Calculated properties

the gas-phase dissociative electron attachment e⁻ + IrCp(CO)(PF3) → Ir(CO)(PF3)⁻ + Cp
functional: ωB97M-V//ωB97X-D3(BJ)
remark: not checked against measurements
thermochemical onset at 0 K: 2.33 eV

[MnCl2(H2O)4] dissolved in water, octahedral, sextet
functional: ωB97M-V/SMD//B3LYP-D4 with no outer waters
IAO partial charge of Mn: 1.37 e
mean q_IAO per Cl ligand: -0.82 e
average IAO charge per water ligand: 0.07 e
net atomic charge of the most positive H from IAO population analysis: 0.427 e
electron spin population at the manganese centre: 4.79

fluorinated wurtzite ZnO(10-10) with 11.9 F/nm², reaction Zn* + F* + H(Me2amd)(g) → Zn(Me2amd)* + HF(g) (Me2amd = N,N'-dimethylacetamidinate) at a top Zn atom (originally bonded to 4 F and 1 O), 1.34 nm² cell
functional: r²SCAN+rVV10
remark: not checked against measurements; the surface is metastable, as it has a lower form
ligand uptake energy (negative = exothermic): -0.50 eV

NiAl (Pm-3m, No. 221), free-standing (110) nanofilm (thickness 0.81 nm), 4 atomic layers
functional: RPBE on rescaled r²SCAN geometries
g(EF), electronic density of states per atom at the Fermi level: 0.540 states/(eV atom)

β-Si3N4(0001) surface terminated with 6.0 Si-H and 6.0 NH groups per nm², reaction Si-H* + HfCl4 → Si-HfCl3* + HCl, 1.50 nm² cell
functional: ωB97M-V//r²SCAN+rVV10
remark: not checked against measurements
energy of the adsorbed products relative to the separated reactants: 1.34 eV
reaction energy including product desorption, relative to the separated reactants: 1.57 eV
desorption energy of the gaseous by-product: 0.23 eV

Si2H6 on Si-terminated NiSi2(111)
functional: optB88-vdW//rev-vdW-DF2
remark: the same calculation in rev-vdW-DF2 missed its lab check on binding energies
harmonic-oscillator adsorption free energy at 10 Pa, 200 °C: 0.65 eV
harmonic-oscillator adsorption free energy at 10 Pa, 300 °C: 0.87 eV
harmonic-oscillator adsorption free energy at 10 Pa, 400 °C: 1.08 eV

Y_Zr–V_O pair at the 180° domain wall lying in the (010) plane of the polar o-phase (Pca2₁) of ZrO2, with the tetragonal pattern kept and the polar layers in register, charge +1, defect at (0, 0, 0) and (0.25, -0.25, 0.25) of the non-polar parent's cell, 3-fold O site, one defect per 54 Å² of wall
functional: HSE06 on r²SCAN+rVV10 geometries
remark: not checked against measurements; the defect's form is only metastable; the wall slides freely from some places; uncorrected for its images' field, which can attract the wall
domain-wall binding energy of the defect (positive = bound): 0.409 eV

chlorine incorporated in place of oxygen in an amorphous In-Zn-O network (In-to-Zn ratio of 1 to 2), at an O site originally bonded to Zn at 1.87 Å, Zn at 1.89 Å, In at 2.13 Å
functional: HISS
remark: a learned potential made the glass; not checked against measurements; one site in one model; includes a lasting rearrangement of the glass
(1+/1-) level's depth below the conduction band minimum: -0.75 eV

reactant complex of the gas-phase abstraction Ru(dmbd)(CO)3 + Cl → Ru(CH3C(CH2)C(CH2)CH2)(CO)3 + HCl, doublet; dmbd: 2,3-dimethylbutadiene
functional: ωB97X-D3(BJ)
S_rel (298 K, 1 bar, separated reactants as zero): -100.6 J/(mol K)
r_Ru–Cl (extra reactant–reactant bond): 2.40 Å
MBO(Ru–Cl) for the additional bond between reactants 1 and 2: 0.81
net Hirshfeld charge on the first reactant moiety: 0.35 e
fragment spin population of reactant 1: 0.96

amorphous In-Ga-Zn oxide (In:Ga:Zn = 5:1:3), O atom (bonded to 2 In and 2 Zn; 3.31 Å from the defect) at interstitial H (charge -1; as H on metal; nearest metals In at 1.8 Å, Zn at 1.9 Å, In at 2.7 Å, Zn at 2.8 Å and Zn at 3.6 Å)
functional: HSE06 on r²SCAN geometries
remark: such values missed their lab check; a learned potential made the glass; usually not the lowest form at this charge
C_Q(¹⁷O): -1.76 MHz

Si2H6* + Br* → SiH3SiH2* + HBr* on Si-terminated TaSi2(10-12)
functional: optB88-vdW//rev-vdW-DF2
remark: the same calculation in rev-vdW-DF2 missed its lab check; an adsorbate has partly split
reaction barrier referenced to the separately adsorbed reactants: 1.34 eV

amorphous InGaZnO4 of low density (4.75 g/cm³), O atom (bonded to 2 Ga and 1 Zn; 3.35 Å from the defect) at interstitial H (charge -1; as H on metal; nearest metals Ga at 1.6 Å, Ga at 2.0 Å, Ga at 2.8 Å, Zn at 3.3 Å and In at 3.4 Å)
functional: r2SCAN
remark: such values missed their lab check; a learned potential made the glass; usually not the lowest form at this charge
C_Q(¹⁷O): 5.74 MHz
ηQ: 0.55

surface reaction Al(CH3CH(CH2)CH3)2Cl(ads) → Al(CH3CH(CH2)CH3)2(ads) + Cl(ads) on θ-CuAl2(001) with Al termination
functional: rev-vdW-DF2
Al-Cl bond length in the transition state (breaking bond): 3.21 Å
absolute value of the transition-state imaginary frequency, frozen slab: 48 cm^-1
q_ads(TS), net Bader charge: -0.72 e
ΔE_ZPE‡ for the forward reaction: -0.03 eV

CpH* on Mo(110)
functional: RPBE//rev-vdW-DF2
remark: the same calculation in rev-vdW-DF2 missed its lab check on binding energies
harmonic-oscillator adsorption free energy at 10 Pa, 200 °C: 0.19 eV
harmonic-oscillator adsorption free energy at 10 Pa, 300 °C: 0.48 eV
harmonic-oscillator adsorption free energy at 10 Pa, 400 °C: 0.75 eV

amorphous Ga-Zn oxide (Ga:Zn = 1:5), O atom (bonded to 1 Ga and 2 Zn; 3.45 Å from the defect) at an O vacancy holding one H (charge +1; as H on metal; the missing O was bonded to 4 Zn; nearest metals Zn at 1.7 Å, Zn at 2.1 Å, Zn at 2.7 Å, Zn at 2.7 Å and Ga at 3.2 Å)
functional: HSE06 on r²SCAN geometries
remark: such values missed their lab check; a learned potential made the glass
C_Q(¹⁷O): 4.97 MHz

fluorinated m-HfO2(-111) with 18.3 F/nm², ligand transfer F* + BCl3 → Cl* + BFCl2, which hands Cl to a top Hf atom (originally bonded to 5 F and 3 O; already with 2 Cl in place of as many F; already 2.8 Å from its original site), 1.31 nm² cell
functional: ωB97M-V//r²SCAN+rVV10
remark: r2SCAN+rVV10 missed its lab check on barriers; a higher saddle may lie on the way; other bonds change too; the saddle covers only a later part of the step; the starting surface has a lower form; the surface is metastable, as it has a lower form
ETS relative to the separated reactants: -0.75 eV

clean (100) surface of TiN, reaction MoO2Cl2 → MoO2Cl2* (between the inhibitors) at a full inhibitor layer of pivalic acid (bound by tBuCOOH → C5H9O2* + ½ H2; 3.9 per nm²), less one molecule per cell,, 1.78 nm² cell, gas at 10 Pa
functional: transition-state theory on r²SCAN+rVV10
remark: not checked against measurements; from a constrained structure, not a true saddle; the adsorbed precursor is ionized, so this holds only at about one per cell; the top may be a constrained point on the way into the layer; with estimated vibrations
log10 of the net turnover frequency in s⁻¹ at 250 °C, neglecting competing reactions: 3.2
log10 of the net turnover frequency in s⁻¹ at 400 °C, neglecting competing reactions: 2.1
log10 of the net turnover frequency in s⁻¹ at 550 °C, neglecting competing reactions: 1.5

amorphous In-Ga oxide (In:Ga = 2:1), Ga atom (bonded to 5 O at 1.86 to 2.04 Å), defect-free, quenched sample 2
functional: r2SCAN
remark: such values missed their lab check; a learned potential made the glass
C_Q(⁷¹Ga): 8.1 MHz
ηQ: 0.37

gas-phase electron-impact dissociative ionization e + AsFCl → AsCl⁺ + F + 2e
functional: ωB97M-V//ωB97X-D3(BJ)
remark: not checked against measurements
thermochemical onset at 0 K: 13.25 eV

surface formed by adsorbing HF on bare AlN(10-10) at an areal density of 4.3 nm⁻², 0.93 nm² cell
functional: r²SCAN+rVV10
mean Bader charge of added H bonded to 1 N: 0.41 e
mean H-N bond length for added H bonded to 1 N: 1.026 Å

CH2CO(ads) → CH2C(ads) + O(ads) on the Pt(111) surface
functional: optB88-vdW//rev-vdW-DF2
remark: the same calculation in rev-vdW-DF2 missed its lab check
barrier height from the adsorbed reactant to the transition state: 2.29 eV
saddle-point energy with respect to the gaseous reactant: 0.47 eV

aqueous oxidation of the Si-C bond of Si(OH)3-CH2SiH3 (a cluster model of SiC or SiCO) by HO2⁻, 3 further explicit waters, etchant at 1 mol/L, multistep oxidation
functional: ωB97M-V/C-PCM//B3LYP-D4
remark: this method missed its lab check; probably too high, as this functional overestimates saddles with a long O-O bond
activation free energy at 25 °C (largest rise from the reactants or any earlier minimum): 118.6 kJ mol⁻¹
lg(k/s⁻¹) per bond from Eyring theory at 25 °C and c(etchant) = 1 mol/L: -8.0

W (Im-3m, No. 229), free-standing (100) nanofilm (thickness 0.48 nm), 3 atomic layers
functional: PBEsol on rescaled r²SCAN geometries
remark: functionals differ widely on its moments
g(EF), electronic density of states per atom at the Fermi level: 2.11 states/(eV atom)

Si vacancy near the interface of SiO2 on Si(001) under 1.5% biaxial tension, 2.1 Å into the Si from interface 1, at a site bonded to 4 Si
functional: HSE06
remark: one site in one model; the defect moves or rebonds away from this site
total spin magnetisation in charge state 0: 0.00 Bohr magnetons
shortest Si-Si distance across the vacancy in charge state 0: 2.41 Å